{"compound": "CaGa₄", "space_group": "I4/mmm, #139", "system": "Na substituting for Ca (Na_{Ca}), substitution level 1/9", "method": "PET-OMat-S (machine-learned potential)", "substitution energy [eV]": 1.12}
{"compound": "(10-11)-oriented alpha-Ti surface", "space_group": "P6₃/mmc, #194", "system": "t_film = 11.0 Å", "method": "GGA-PBEsol", "surface energy [J/m²]": 2.12, "lab value": "Ti (P63/mmc): mean surface energy = 1.7 J/m²"}
{"compound": "TlPb₁₁Sn₄S₈Se₈", "space_group": "P-1, #2", "method": "HSE", "calculated widest gap near the Fermi level [eV]": 0.492, "calculated gap between filled and empty levels [eV]": 0.000}
{"compound": "Nb₃Se₁₂I", "space_group": "P4/mnc, #128", "method": "PET-OMat-S (machine-learned potential)", "bulk modulus [GPa]": 13}
{"compound": "TaNbWMo", "space_group": "F-43m, #216", "system": "neutral vacancy on the Mo sublattice (V_{Mo}), pure-element reservoirs, 32-atom supercell", "method": "OFR2", "remark": "doubtful: it includes the strain energy of another functional's geometry", "formation energy [eV]": 3.31}
{"compound": "NaLi₂Au₃C₆", "space_group": "R32, #155", "method": "r²SCAN", "bulk modulus [GPa]": 44}
{"compound": "SrZnC₂N₄", "space_group": "P2₁/m, #11", "system": "Se substituting for N (Se_{N}) (site 2 of 3), substitution level 1/16", "method": "HSE", "substitution energy [eV]": 2.58}
{"compound": "(100)-oriented LaPdMnGe₂ surface", "space_group": "I-4m2, #119", "system": "t_film = 4.2 Å", "method": "r²SCAN", "density of states within about 0.2 eV of the Fermi level [states/eV per atom]": 0.489, "spin polarisation near the Fermi level [%]": 47.17, "largest spin moment on one atom [μB]": 3.898}
{"compound": "K₃HWOS₄", "space_group": "Pmn2₁, #31", "system": "P substituting for S (P_{S}) (site 2 of 3), substitution level 1/16", "method": "AM05", "net spin moment of the cell [μB]": 1, "largest spin moment on one atom [μB]": 0.344}
{"compound": "Ti₁₅BiGa₈N₈", "space_group": "P3m1, #156", "method": "r²SCAN", "lattice constant a [Å]": 6.043, "lattice constant c [Å]": 13.62}
{"compound": "VAl₂Cl₈", "space_group": "C2/c, #15", "system": "neutral vanadium self-interstitial, supercell size: 44 atoms", "method": "LDA", "net spin moment of the cell [μB]": 11, "largest spin moment on one atom [μB]": 2.780}
{"compound": "B8 MgTe", "system": "P substituting for Mg (P_{Mg}), substitution level 1/24", "method": "BLYP", "remark": "doubtful: it includes the strain energy of another functional's geometry", "substitution energy [eV]": 3.81}
{"compound": "thortveitite (Sc2Si2O7)", "space_group": "C2/m", "system": "V substituting for Si, 1 in 8", "method": "LDA", "net spin moment of the cell [μB]": 1, "largest spin moment on one atom [μB]": 0.848}
{"compound": "distorted perovskite SrHfS₃", "method": "r²SCAN+D3(BJ)+SOC", "formation energy [eV per atom]": -2.19}
{"compound": "Sc₃Sb₂Te", "space_group": "C2/m, #12", "system": "Sn substituting for Sb (Sn_{Sb}), substitution level 1/10", "method": "HSE", "substitution energy [eV]": 0.79}
{"compound": "BeSe₈", "space_group": "P1, #1", "system": "pair in the close arrangement", "method": "HSE06+D3(BJ)", "remark": "doubtful: it includes the strain energy of another functional's geometry", "interaction energy of the pair (negative for attraction) [eV]": -0.861}